Computed values

monolayer MoS2 capped with amorphous SiO2, Si atom (bonded to 3 O at 1.62 to 1.66 Å and 1 Si at 2.35 Å; 1.6 Å from the defect's centre; 3.1 Å into the amorphous SiO2 from the interface) at an O vacancy (charge 0; 1.8 Å into the amorphous SiO2 from the interface) in a stack
functional: PBEsol ΔSCF on HSE06+D3(BJ) geometries
remark: atoms' shifts narrowly missed their lab check; one small model of the interface; the frozen core made Si's shifts 12% too large in test molecules
Si 2p CLS vs. mean BE inside defect-free a-SiO2: -0.78 eV
initial-state term of the Si 2p XPS chemical shift, measured from the mean peak position within the amorphous SiO2 layer of the model without the defect: -0.19 eV
final-state contribution to the Si 2p core-level shift relative to the mean line inside defect-free amorphous SiO2: -0.59 eV